Q: What does r2SCAN give for GaAs [F-43m] ([211] tensile deformation with full transverse and shear relaxation)?
A: The length of the most stretched Ga–As bond at 0% tensile strain is 2.455 Å, the length of the most stretched Ga–As bond at 1% tensile strain is 2.467 Å, the length of the most stretched Ga–As bond at 2.5% tensile strain is 2.485 Å, the length of the most stretched Ga–As bond at 5% tensile strain is 2.520 Å, the length of the most stretched Ga–As bond at 7.5% tensile strain is 2.558 Å and the length of the most stretched Ga–As bond at 10% tensile strain is 2.606 Å.